GaAl3InBP6 (space group Cm) was studied in PET-MAD-S 1.6+D3(BJ) (machine-learned potential) (remark: doubtful: the cell and its end members may not have kept one structure), where its energy relative to the composition-weighted average of GaAl4BP6 and GaIn4BP6 in their Cm forms equals 20.04 meV/atom.